PET-OMAD-S (machine-learned potential) gives LaInSe2 [P21/m] an isotropic shear modulus μ (Hill approximation) of 24.31 GPa, an aggregate Young's modulus Y (VRH) of 62.82 GPa, a Hill-averaged Poisson ratio of 0.292, a polycrystalline longitudinal elastic wave velocity v_l of 3.547 km/s, a speed of sound (shear waves, polycrystal) of 1.921 km/s and a Debye temperature Θ_D from the average sound velocity of 215.6 K.
MACE-MPA-0 (machine-learned potential) predicts that triclinic Li2InAlSeS3 [P1] has an isotropic shear modulus μ (Hill approximation) of 20.07 GPa, an aggregate Young's modulus Y (VRH) of 51.42 GPa, a highest Γ-point phonon frequency of the simulation cell of 403.9 cm^-1, a mixing enthalpy with respect to I-4 Li2InAlSe4 and I-4 Li2InAlS4 of 5.130 meV/atom, a Hill-averaged Poisson ratio of 0.281 and a polycrystalline longitudinal elastic wave velocity v_l of 4.651 km/s.
MACE-MPA-0 (machine-learned potential) predicts that orthorhombic K2TiRuO6 [Amm2] has an isotropic shear modulus μ (Hill approximation) of 30.13 GPa, an aggregate Young's modulus Y (VRH) of 75.80 GPa, a Hill-averaged Poisson ratio of 0.258, a polycrystalline longitudinal elastic wave velocity v_l of 5.131 km/s, a speed of sound (shear waves, polycrystal) of 2.930 km/s and a Debye temperature Θ_D from the average sound velocity of 390.6 K.
PBEsol0 gives K2InGaH4 [Amm2] an isotropic shear modulus μ (Hill approximation) of 11.47 GPa, an aggregate Young's modulus Y (VRH) of 28.66 GPa, a highest Γ-point phonon frequency of the simulation cell of 1634 cm^-1, a mixing enthalpy with respect to Cmcm KGaH2 and Cmcm KInH2 of 4.614 meV/atom, a Hill-averaged Poisson ratio of 0.250 and a polycrystalline longitudinal elastic wave velocity v_l of 3.466 km/s.
PET-MAD-S 1.6 (machine-learned potential) predicts that trigonal Sc2LiGa3 [P3m1] has an isotropic shear modulus μ (Hill approximation) of 51.90 GPa, an aggregate Young's modulus Y (VRH) of 124.0 GPa, an elastic stiffness c11 of 141.4 GPa, an elastic stiffness c12 of 47.08 GPa, an elastic stiffness c13 of 30.77 GPa and an elastic stiffness c33 of 115.7 GPa.
MACE-MPA-0 (machine-learned potential) predicts that hexagonal PdAl2 [P-62m] has an isotropic shear modulus μ (Hill approximation) of 42.45 GPa, an aggregate Young's modulus Y (VRH) of 114.2 GPa, an elastic stiffness c11 of 225.3 GPa, an elastic stiffness c12 of 121.7 GPa, an elastic stiffness c13 of 94.61 GPa and an elastic stiffness c33 of 120.0 GPa.
DFT-PBEsol gives monoclinic Pb2HgSn3Se6 [C2/m] an isotropic shear modulus μ (Hill approximation) of 18.30 GPa, an aggregate Young's modulus Y (VRH) of 47.23 GPa, a Hill-averaged Poisson ratio of 0.290, a polycrystalline longitudinal elastic wave velocity v_l of 2.870 km/s, a speed of sound (shear waves, polycrystal) of 1.560 km/s and a Debye temperature Θ_D from the average sound velocity of 173.6 K.
PET-OMAD-S (machine-learned potential) gives tetragonal Ta3Mo5 [P-4m2] an isotropic shear modulus μ (Hill approximation) of 76.16 GPa, an aggregate Young's modulus Y (VRH) of 205.9 GPa, an elastic stiffness c11 of 328.1 GPa, an elastic stiffness c12 of 204.6 GPa, an elastic stiffness c13 of 164.0 GPa and an elastic stiffness c33 of 366.9 GPa.